Simulation summary

## cubic indium sesquioxide, F_O–V_O, charge +1, atom: F with 4 In at 2.21 to 2.52 Å and 5 O at 2.72 to 2.84 Å, part of the defect
PBEsol ΔSCF on r2SCAN geometries results
remark: such values missed their lab check, which had only other elements
ΔE_B(F 1s) relative to F_O (q = +1): -0.21 eV

## Mo (molybdenum) (Im-3m, No. 229), Cr on Mo's site at the top of the slip by 1/2[1-11] on (110)
RPBE on r2SCAN geometries results
remark: not checked against measurements; the guest's magnetic state differs between sites; this method finds another magnetic state
ΔE_seg (site adjacent to the fault plane, nearest position, negative = segregation favored): -0.020 eV

## HfO2:(V,N) in the polar Pca2₁ phase, 3.12% cation-site V and 1.56% anion-site N, stress-free boundary conditions, one quasirandom Hf31VO63N simulation cell, whole-cell polarization switching that swaps polar and spacer layers
GGA-PBEsol results
remark: not checked against measurements
switching barrier E_b: 76.4 meV per formula unit
ΔE(reversed − initial), same dopant site occupancy: 8.8 meV per formula unit
spontaneous polarization P_s (half the switched charge along c): 52.0 μC/cm2

## amorphous SiO2 after drying, with 1.4 free OH/nm² and exposed, strained Si centers, surface Si atom (bonded to 3 O, and to N of the adsorbate; 1.5 Å below the adsorbate-free surface's top heavy atom) beside reacted Zr(NEtMe)4 (split into C9H24N3Zr (on O and Si) and C3H8N (on Si)), adsorbed at a surface density of 0.69 × 10¹⁴ per cm²
r2SCAN+rVV10 results
remark: one small patch, and a learned potential made the glass; the surface is metastable, as it has a lower form; other products may be lower
minimum Si–O bond length: 1.63 Å
distance from Si to its farthest bonded O neighbor: 1.67 Å
silicon–nitrogen bond distance to the adsorbate: 1.78 Å

## gaseous tris(ethylcyclopentadienyl)yttrium (Y(EtCp)3), C atom (bonded to H, 2 C and Y; C-C 1.41 to 1.42 Å, C-Y 2.65 Å; one of 6 alike), isolated, in vacuum
PBEsol ΔSCF on r2SCAN+rVV10 geometries results
remark: its lab check passed, but lacked some of these elements
C 1s CEBE (vs. vacuum, calibrated to one measured line): 289.47 eV
C 1s binding energy shift relative to C bonded to 4 H in gas-phase CH4: -1.37 eV

## the gas-phase silylation ZnCl2 + SiHCl3 → Zn(SiCl3)Cl + HCl
ωB97X-D3(BJ) results
entropy change of the reaction at 298 K and 1 bar: -1.7 J/(mol K)
zero-point vibrational energy contribution to the heat of reaction: -6.3 kJ mol⁻¹

## third intermediate in the aqueous cleavage of the Si-O bond of SiF3-OSi(OH)3 (a cluster model of SiO2) by H3PO4 with H3O⁺, 3 further explicit waters, etchant at 1 mol/L, its parts already together, associative path; at this point: adduct
ωB97M-V/SMD//B3LYP-D4 results
WBI(Si–O_leaving): 0.35
IAO charge on the central Si atom: 1.98 e
leaving-oxygen IAO charge: -0.81 e

## monoclinic HfO2 (P21/c), C on O's site next to a vacancy of O, charge 0, on the O site with 3 Hf at 2.04 to 2.14 Å and the O site with 4 Hf at 2.14 to 2.25 Å, atom: Hf with 5 O at 2.05 to 2.30 Å and 1 C at 2.08 Å, 2.1 Å from the defect
PBEsol ΔSCF on r2SCAN geometries results
remark: such values missed their lab check, which had only other elements; the frozen core may make Hf's shifts 10 to 20% too large
E_B(Hf 4f) − E_B(Hf 4f, perfect crystal): -0.95 eV

## otherwise H-covered Si(001)-2×1, with one Ga atom just under the site, reaction Si2H6(g) → SiH3* + SiH3* (dissociative adsorption) at the two atoms of one dimer (bare Si and bare Si), 2.36 nm² cell
transition-state theory on rev-vdW-DF2//r2SCAN+rVV10 results
remark: r2SCAN+rVV10 missed its lab check on barriers
log10 of the rate coefficient in s⁻¹ for crossing the barrier out of the adsorbed state at 800 °C: 10.5
log10 of the rate coefficient in s⁻¹ for crossing the barrier out of the adsorbed state at 1000 °C: 10.9

## Mg-doped orthorhombic Pbcn HfO2 with 3.12% of cation sites doped and charge-compensating O vacancies on 1.56% of O sites, coherent with the (001) plane of the polar phase at -3% biaxial strain, in its own most stable orientation, one SQS supercell (Hf31MgO63)
HSE06 on r2SCAN+rVV10 geometries results
remark: not checked against measurements
highest occupied state relative to that of the polar Pca2_1 film (anion alignment): -0.37 eV
ΔE_C relative to the polar Pca21 film (aligned at the anions): -0.27 eV

## InAs (indium(III) arsenide) (F-43m, No. 216), under uniaxial tension along [110], all other stress components relaxed
r²SCAN results
volume change at 15% tensile strain: 4.7 %
volume change at 17.5% tensile strain: 4.9 %
volume change at 20% tensile strain: 4.9 %
volume change at 22.5% tensile strain: 4.4 %
volume change at 25% tensile strain: 3.0 %
volume change at 27.5% tensile strain: -0.3 %

## (21-31) twin boundary in AlB2-type TiB2
RPBE results
remark: not checked against measurements
γ_GB: 2.726 J m⁻²

## amorphous Ga2O3, O atom (bonded to 4 Ga; 2.77 Å from the defect) at interstitial H (charge -1; as a hydroxyl; nearest metals Ga at 2.5 Å, Ga at 2.5 Å, Ga at 2.6 Å, Ga at 2.7 Å and Ga at 2.7 Å)
LAK on r2SCAN geometries results
remark: such values missed their lab check; a learned potential made the glass; metals trap two of the electrons, and in HSE06 such forms are almost never as stable as charge +1; includes a lasting rearrangement of the glass
¹⁷O NMR quadrupolar coupling parameter C_Q: -4.07 MHz

## amorphous InGaZnO4 of low density (4.75 g/cm³), Ga atom (bonded to 4 O; 3.47 Å from the defect) at interstitial H (charge +1; as a hydroxyl; nearest metals Zn at 2.4 Å, Ga at 2.5 Å, Ga at 2.6 Å, In at 2.8 Å and In at 3.0 Å)
HSE06 on r2SCAN geometries results
remark: such values missed their lab check; a learned potential made the glass; includes a lasting rearrangement of the glass
C_Q(⁷¹Ga): 14.8 MHz

## bare TiSi2 (001) substrate (C54 phase), surface Si atom (bonded to 2 Si and 4 Ti, and to Si of the adsorbate; 0.1 Å below the adsorbate-free surface's top heavy atom; one of 2 alike) beside intact adsorbed SiH2Cl2, adsorbed at a surface density of 0.64 × 10¹⁴ per cm²
PBEsol ΔSCF on r2SCAN+rVV10 geometries results
remark: its lab check passed, but had no case like this; the thin slab distorts; the surface is metastable, as it has a lower form; at best metastable, as a reacted form is lower
Si 2p3/2 binding energy (referenced to the Fermi level, calibrated to one measured line): 99.17 eV
ΔBE(Si 2p3/2) vs. the substrate peak: 0.02 eV

## amorphous-Al2O3/β-Ga2O3(-201) stack, mean line of the regular O atoms inside the β-Ga2O3 in a stack
HSE06 ΔSCF results
remark: one small model of the interface; the glass has partly ordered
core-level O 1s binding energy (from the valence band maximum of β-Ga2O3, calibrated to one measured line): 527.69 eV

## gas-phase abstraction Ir(EtCp)(chd) + OH → Ir(cyclo[C(CHCH3)CHCHCHCH])(chd) + H2O, chd: 1,3-cyclohexadiene
transition-state theory with Eckart tunneling on PW6B95-D3(BJ)//ωB97X-D3(BJ) results
remark: not checked against measurements; overstated, as the saddle lies below the reactants
log10(k_∞/cm³ molecule⁻¹ s⁻¹) at 100 °C: -10.4
log10(k_∞/cm³ molecule⁻¹ s⁻¹) at 200 °C: -11.0
log10(k_∞/cm³ molecule⁻¹ s⁻¹) at 300 °C: -11.3
log10(k_∞/cm³ molecule⁻¹ s⁻¹) at 400 °C: -11.6

## gas-phase dissociative electron attachment e⁻ + Hthd → (CH3)3CC(O)CHC(OH)C(CH2)(CH3)2⁻ (rearranged) + H, parent molecule: 2,2,6,6-tetramethyl-3,5-heptanedione (enol)
ωB97M-V//ωB97X-D3(BJ) results
remark: not checked against measurements
reaction threshold energy from thermochemistry at 0 K: 1.53 eV

## two-atom system of uncharged Mg and Br in free space, most stable electronic state found within the spin-unrestricted approach
scalar-relativistic r2SCAN results
number of excess majority-spin electrons at a distance of 0.2 Å: 3
number of excess majority-spin electrons at a distance of 0.25 Å: 3
number of excess majority-spin electrons at a distance of 0.3 Å: 1
number of excess majority-spin electrons at a distance of 0.35 Å: 1
number of excess majority-spin electrons at a distance of 0.4 Å: 1
number of excess majority-spin electrons at a distance of 0.45 Å: 1

## dissociative electron ionisation of an isolated SnBrI3 molecule giving neutral SnI3, Br⁺ and 2 outgoing electrons
ωB97M-V//ωB97X-D3(BJ) results
remark: not checked against measurements
reaction threshold energy from thermochemistry at 0 K: 14.52 eV

## third saddle point along the reaction path for Si–O bond rupture by H2SO4 in water-solvated SiF3-OSiH3 (cluster model for SiO2), 3 further explicit waters, etchant at 1 mol/L, its parts already together, associative path; at this point: Si-O breaks
B3LYP-D4/C-PCM results
Si–O distance to the leaving group: 2.310 Å
magnitude of the imaginary vibrational frequency: 136 cm^-1

## dissociation of adsorbed WO2Br into adsorbed WOBr and O on W(110)
r2SCAN+rVV10//rev-vdW-DF2 results
remark: this method puts whole depositions too far uphill
reaction energy with each species adsorbed separately: -1.00 eV

## a-Ti20Si80, amorphized by a melt-quench cycle
GGA-PBEsol results
remark: a learned potential made the glass
electronic DOS N(ε_F) per atom: 0.43 states/(eV atom)

## the gas-phase reaction InCl2(NEt2) → InHCl2 + EtN=CHMe
PBE0-D3(BJ) results
remark: not checked against measurements
ΔH(298 K) of reaction: 82.0 kJ mol⁻¹
entropy change of the reaction at 298 K and 1 bar: 174 J/(mol K)

## amorphous Ga-Zn oxide (Ga:Zn = 1:5), Zn atom (bonded to 4 O at 1.95 to 2.33 Å), defect-free, quenched sample 2
HSE06 on r2SCAN geometries results
remark: such values missed their lab check; a learned potential made the glass
zinc-67 quadrupolar coupling C_Q: 32.5 MHz

## gaseous NbF4⁺, singlet, cation of: niobium tetrafluoride
ωB97X-D3(BJ) results
zero-point energy: 0.268 eV
lowest vibrational frequency in the harmonic approximation: 196 cm^-1
highest ν_harm: 836 cm^-1

## dissociative electron capture by gaseous ZrF2(OH)2 to give ZrF(OH)2 + F⁻
B2GP-PLYP-D3(BJ)//ωB97X-D3(BJ) results
remark: not checked against measurements
reaction threshold energy from thermochemistry at 0 K: 3.34 eV

## 1L-SnS (SnS-type), at +2% strain along the zigzag axis with the other axis held, uniform polarization reversal at fixed lattice
GGA-PBEsol results
remark: not checked against measurements; rough
barrier out of a deeper well on the path: 4.00 meV per 4-atom cell

## organosilicate glass (SiCOH) with CH3/Si = 2/3 (Si27C18O45H54 model), reaction Si-CH3 + HF → Si-F + CH4 of one molecule with one Si-CH3 bond, at one 1.83 Å bond picked for a low transition state, with the attacked Si bonded to 3 O and 1 C, and the leaving C to 3 H and 1 Si at angles of 109°, 110° and 113° to the bond, before the molecule comes
r2SCAN+rVV10 results
remark: the glass is a bond-switching model
Bader effective charge of the Si being attacked: 3.16 e
atoms-in-molecules (AIM) net charge of the leaving carbon: -0.79 e

## β-Si3N4(0001) with 6.0 NH2 and 6.0 NH per nm², C atom (in C7H13HfN2; bonded to 3 H and N; one of 2 alike) of the adsorbed product of the step N-Hf(C5H5)(NMe2)2* + NH3 → N-Hf(C5H5)(NH2)(NMe2)* + HNMe2 (earlier: HfCp(NMe2)3 binds at N-H and loses NMe2 as HNMe2), coverage 0.67 per nm²
PBEsol ΔSCF on r2SCAN+rVV10 geometries results
remark: not checked against measurements; the product may have lower forms
shift in C 1s core-electron binding energy (CEBE) from C coordinated to 3 H and one N in an isolated HfCp(NMe2)3 molecule: -1.07 eV

## single Y atom on unsupported monolayer hexagonal BN with a one-ring, six-atom pore
HSE06+rVV10 on r2SCAN+rVV10 geometries results
remark: the same calculation in r2SCAN+rVV10 missed its lab check
binding energy at the most stable site, relative to the free atom (positive = bound): 8.31 eV
energy at the most stable site relative to an adatom on the pristine sheet: -7.79 eV

## polar orthorhombic (Pca21) Hf0.5Zr0.5O2 with La on 6.25% of the cation sites and compensating vacancies on 1.56% of the O sites, stress-free, one quasi-random Hf15Zr15La2O63 cell, single domain, axis 1 the long one and 3 along the polarization as counted from fluorite
GGA-PBEsol results
remark: not checked against measurements
piezoelectric strain constant d33: -2.5 pm/V
piezoelectric strain constant d31: -2.4 pm/V
piezoelectric strain constant d32: -2.8 pm/V
piezoelectric strain constant d15: -3.7 pm/V
piezoelectric strain constant d24: 8.2 pm/V
thin-film piezoelectric coefficient d33,f along c, substrate-clamped: -4.28 pm/V